Calculations on Co on Sn's site in rutile SnO2 in P42/mnm (charge 0, spin 1/2, about D2h symmetry) with r2SCAN on HSE06 geometries yield a summed spin population Σρ(Co) of 0.90 electrons, a summed spin population Σρ(O) of 0.10 electrons and a summed spin population Σρ(Sn) of 0.00 electrons.
With PBEsol on HSE06 geometries, we obtain for a Co interstitial defect in diamond-cubic germanium (at the measured lattice, charge +1, spin 1, about Td symmetry) a summed spin population Σρ(Co) of 1.49 electrons and a summed spin population Σρ(Ge) of 0.51 electrons.
With PBEsol on HSE06 geometries, we obtain for substitutional Co on the Ge site in rutile germanium dioxide (charge -2, spin 3/2, about D2h symmetry) a summed spin population Σρ(Co) of 2.55 electrons, a summed spin population Σρ(Ge) of 0.03 electrons and a summed spin population Σρ(O) of 0.42 electrons.